Calculations on Pb3Si2C3 in Pm, #6 with PET-MAD-S 1.6 (machine-learned potential) yield a formation energy from the elements of 0.78 eV atom⁻¹.
With DFT (LDA), we obtain for Li3AgH8N4 in I-4, #82 (remark: doubtful: it includes the strain energy of another functional's geometry) a formation energy from the elements of -0.52 eV atom⁻¹.
With DFT-PBE, we obtain for Zr2NbWC4 in C2/m (remark: doubtful: it includes the strain energy of another functional's geometry) a formation energy from the elements of -0.64 eV atom⁻¹.
With SCAN, we obtain for W3Ta3N4 in P4mm, #99 (remark: doubtful: it includes the strain energy of another functional's geometry) a formation energy from the elements of -0.70 eV atom⁻¹.